DFT results

[r²SCAN] Cd at the Σ9 (221)[1-10] symmetric tilt grain boundary in fcc Al, substituting on the most compressed Al site, one solute atom per 0.96 nm² (remark: this method missed its lab check): E_seg relative to a substitutional site in bulk Al (negative if bound) = 0.03 eV
[RPBE] interfacial Si in the Al(111)/Ti-TiN(111) coincidence interface (Ti-terminated TiN), one solute per 0.90 nm² of interface, lattice-matched at 13:12 surface cells with a 16.1° twist, mismatch strain of -1.7% and -1.7% taken up by TiN (remark: not checked against measurements; an idealized interface, with no sites tried inside the TiN): ΔE_seg for the most stable segregation site, bulk Al substitutional reference (negative = attractive) = -0.50 eV